r²SCAN+rVV10 run on SrCa2GeI2 (C2/m) finished: magnetic moment per atom = 0.00 Bohr magnetons per atom
r²SCAN+U run on MnGe7V8O32 (Fmm2, no. 42) finished: magnetic moment per atom = 0.00 Bohr magnetons per atom
r²SCAN+U run on KFe4Si3O12 (P-1, no. 2) finished: density = 3.55 g/cm3
r²SCAN run on Rb4NaSnWO3F9 (R3m, no. 160) finished: magnetic moment per atom = 0.00 Bohr magnetons per atom
r²SCAN run on titanium nickel germanide TiNiGe (Pnma, no. 62) finished: bulk elastic modulus = 172 GPa
r²SCAN+rVV10 run on CsBa6HfRu4O18 (R3m, no. 160) finished: E_f = -2.37 eV/atom
r²SCAN+D4 run on Sb9Te (P-3m1, no. 164) finished: bulk elastic modulus = 37 GPa
r²SCAN run on CuZn4S4Br (P2_13, no. 198) finished: bulk elastic modulus = 67 GPa
r²SCAN run on thallium tantalum oxide TlTaO4 (P2/c, no. 13) finished: density = 9.69 g/cm3, energy relative to the most stable decomposition products = -27 meV per atom, cohesive energy = 5.72 eV/atom
r²SCAN run on cadmium scandium sulfide CdSc2S4 (Fd-3m, no. 227) finished: shear modulus G = 27 GPa, Young's modulus = 72 GPa
r²SCAN run on Ba2PtAu2 (Cmcm) finished: density = 9.86 g/cm3, energy relative to the most stable decomposition products = 41 meV per atom, cohesive energy = 4.13 eV/atom, total DOS at the Fermi energy = 0.26 per eV per atom
r²SCAN+rVV10, against HSE06's band edges run on silver mercury aluminum telluride Ag3Hg2Al3Te8 (P-4, no. 81), H interstitial defect (H_{i}) finished: donor depth below E_c = 0.63 eV, acceptor level position above E_v = 0.74 eV, ionization energy of the deepest defect level, measured from the nearer band edge = 0.63 eV, formation energy of H_i⁺ at the VBM = 1.00 eV
HSE run on Ba4Sr8Ca4LaAsS16 (I4/m) finished: calculated E_gap = 1.61 eV
r²SCAN run on intermetallic ZrCo2GaAl4(116) surface (I4/mmm, no. 139) finished: vacuum work function = 4.21 eV
r²SCAN run on Ti2Si2PSe (P21/m) finished: volume per atom = 15.5 Å³ per atom
r²SCAN run on calcium platinum oxide Ca2Pt2O7 (Fd-3m, no. 227) finished: maximum local magnetic moment = 0.30 μB, saturation magnetization = 0.17 T, modulus of the electron spin polarization P(E_F) = 76 %, magnetic energy difference ΔE = E_other − E_FM (lowest-energy other order) = 13 meV per magnetic atom
r²SCAN+rVV10 run on NaAlTeS (C2/c, no. 15) finished: bulk elastic modulus = 19 GPa
r²SCAN run on Hf (P6/mmm), (20-21) surface finished: vacuum work function = 3.29 eV [experiment: Hf (P63/mmc): work function = 3.53 eV (Richardson plot, bulk metal, thermionic emission)]
r²SCAN run on Si4N5 (C2/m, no. 12) finished: shear modulus G = 110 GPa, Young's modulus = 279 GPa
r²SCAN run on cobalt germanide Co2Ge (Pnma, no. 62), (210) facet, slab: large finished: r²SCAN adsorption energy of F = -0.47 eV
HSE run on In14AlSb3As12 (P1, no. 1) finished: calculated E_g (with SOC) = 0.30 eV, density = 5.48 g/cm3, energy relative to the most stable decomposition products = 15 meV per atom
r²SCAN run on KSi8As3(001) surface (P2_1/m, no. 11) (remark: on (001), with the saddle 0.07 eV below the gas) finished: r²SCAN barrier height E_b for dissociative chemisorption of gaseous H2O = 0.00 eV
r²SCAN run on LuP2O2N3 (P2_1/c, no. 14) finished: magnetic moment per atom = 0.00 Bohr magnetons per atom
r²SCAN+rVV10 run on Rb5Na2Ag8V5O20 (I-4, no. 82) finished: energy separation to the next conduction band at the CBM = 0.61 eV, minimum VB1–VB2 splitting over states near the VBM = 0.27 eV, smallest principal effective mass of holes = 1.04 m_0, effective hole mass m_h* along the direction of largest mass = 2.56 m_0, splitting between the spin-up and spin-down valence band maxima = 0.00 eV, separation ΔE between the top valence band and the next lower band at the hole band edge = 0.61 eV
r²SCAN run on BaSrMg2Ta2N6 (P2/c, no. 13) finished: volume per atom = 14.2 Å³ per atom
r²SCAN run on calcium nickel germanide Ca4NiGe3 (C2/m, no. 12) finished: E_f = -0.59 eV/atom
r²SCAN run on Li2Y14SnSi15 (Pmm2) finished: shear modulus G = 60 GPa, Young's modulus = 144 GPa
r²SCAN+rVV10 run on Ba2Bi3SbO12 (P-31m, no. 162) finished: calculated E_gap = 2.03 eV
r²SCAN+D4 run on tantalum selenide Ta2Se (P4/nmm, no. 129) finished: density = 12.79 g/cm3, total DOS at the Fermi energy = 0.64 per eV per atom
r²SCAN+rVV10 run on Sn3GeS8 (P-4) finished: bulk elastic modulus = 21 GPa
r²SCAN run on Ca2Mg3ZnAs2P2 (Pm, no. 6) finished: density = 3.30 g/cm3, energy relative to the most stable decomposition products = 11 meV per atom, cohesive energy = 3.39 eV/atom
r²SCAN run on B27-TiB finished: energy relative to the most stable decomposition products = -19 meV per atom, total DOS at the Fermi energy = 0.45 per eV per atom